Computed values

[GFN1-xTB (tight binding)] TiSi5N8 in I-4: incompressibility = 200 GPa